GGA-PBE gives a (001)-oriented film of RuPt<sub>4</sub> (thickness ≈ 14 Å, indexed as {110} in the underlying cubic cell, Pd substituted for the outermost Pt) a density of states within about 0.2 eV of the Fermi energy of 1.141 states/eV per atom.

GGA-PBE gives MoFe<sub>2</sub>B<sub>4</sub> in Immm a density of states within about 0.2 eV of the Fermi energy of 0.537 states/eV per atom, a spin polarisation near the Fermi level of -63.71 % and a largest local spin magnetic moment μ<sub>spin</sub> of 0.774 μB.

GGA-PBE gives the (110) surface of LiPd2Cu in Fm-3m (4.2 Å film) (remark: doubtful) a density of states within about 0.2 eV of the Fermi energy of 0.601 states/eV per atom.

r2SCAN meta-GGA gives CoPtAl2 in P4/mmm a density of states within about 0.2 eV of the Fermi energy of 0.281 states/eV per atom, an avg. Fermi velocity v<sub>F</sub> of 7.908 10⁵ m/s, a spin polarisation near the Fermi level of 20.57 % and a largest local spin magnetic moment μ<sub>spin</sub> of 1.027 μB.

r2SCAN meta-GGA gives LaIrP(110) in I4<sub>1</sub>md (thickness t = 7.3 Å) a density of states within about 0.2 eV of the Fermi energy of 0.446 states/eV per atom.

GGA-PBEsol gives CuAl<sub>3</sub>(10-10) in P-3m1 (thickness t = 9.7 Å) a density of states within about 0.2 eV of the Fermi energy of 0.316 states/eV per atom.

r2SCAN meta-GGA predicts that ZrTiSi4 in Amm2 has a density of states within about 0.2 eV of the Fermi energy of 0.206 states/eV per atom.

revPBE gives the (110) surface of Nb in Im-3m (7.0 Å film) a density of states within about 0.2 eV of the Fermi energy of 1.393 states/eV per atom.

DFT-LDA predicts that the (100) surface of CaBe2Ge2 in P4/nmm (6.1 Å film) (remark: doubtful: the k-mesh, or the interpolation on it, may be too coarse) has a density of states within about 0.2 eV of the Fermi energy of 0.476 states/eV per atom.

DFT-LDA predicts that CdSe(001) in Fm-3m (thickness t = 8.6 Å) has a density of states within about 0.2 eV of the Fermi energy of 0.223 states/eV per atom.

r2SCAN meta-GGA gives the (11-20) surface of PtNi2Si6 in P-3m1 (7.9 Å film) a density of states within about 0.2 eV of the Fermi energy of 0.243 states/eV per atom.

GGA-PBEsol predicts that rammelsbergite (NiAs2) in Pnnm (remark: doubtful) has a density of states within about 0.2 eV of the Fermi energy of 0.367 states/eV per atom.

GGA-PBE predicts that a (111) film of Ir2P (about 10 Å thick) has a density of states within about 0.2 eV of the Fermi energy of 0.336 states/eV per atom.

DFT-LDA gives the (001) surface of Ti in Fm-3m (10.3 Å film) a density of states within about 0.2 eV of the Fermi energy of 1.888 states/eV per atom.

DFT-LDA gives marcasite-type NiSb<sub>2</sub>(010) (thickness t = 9.5 Å) a density of states within about 0.2 eV of the Fermi energy of 0.526 states/eV per atom.

GGA-PBEsol predicts that TiSiGe in Fdd2 has a density of states within about 0.2 eV of the Fermi energy of 0.360 states/eV per atom.

DFT-LDA predicts that FeCoB(110) in Fmmm (thickness t = 7.1 Å) has a density of states within about 0.2 eV of the Fermi energy of 0.811 states/eV per atom, a spin polarisation near the Fermi level of -34.01 % and a largest local spin magnetic moment μ<sub>spin</sub> of 2.792 μB.

GGA-PBE gives GeSb2Te4 in R-3m (remark: doubtful) a density of states within about 0.2 eV of the Fermi energy of 0.321 states/eV per atom.

DFT-LDA predicts that Ni<sub>3</sub>Cd<sub>2</sub>Sn<sub>2</sub>(110) in C2/m (thickness t = 3.9 Å) has a density of states within about 0.2 eV of the Fermi energy of 0.714 states/eV per atom.

r2SCAN meta-GGA gives ordered TiGe<sub>0.5</sub>Si<sub>1.5</sub>(010) in P2/c (thickness t = 8.3 Å) a density of states within about 0.2 eV of the Fermi energy of 0.517 states/eV per atom.

GGA-PBE gives AgCuNiSn(110) in F-43m (thickness t = 8.9 Å) a density of states within about 0.2 eV of the Fermi energy of 0.462 states/eV per atom.

GGA-PBE gives TaNbC2 in P-6m2 a density of states within about 0.2 eV of the Fermi energy of 0.433 states/eV per atom and an avg. Fermi velocity v<sub>F</sub> of 6.179 10⁵ m/s.

r2SCAN meta-GGA gives PdNiSi<sub>2</sub> in Pmc2<sub>1</sub> a density of states within about 0.2 eV of the Fermi energy of 0.259 states/eV per atom.

DFT-LDA predicts that L10 NiPt(110) in P4/mmm (thickness t = 15.4 Å) has a density of states within about 0.2 eV of the Fermi energy of 1.731 states/eV per atom, a spin polarisation near the Fermi level of -49.82 % and a largest local spin magnetic moment μ<sub>spin</sub> of 0.745 μB.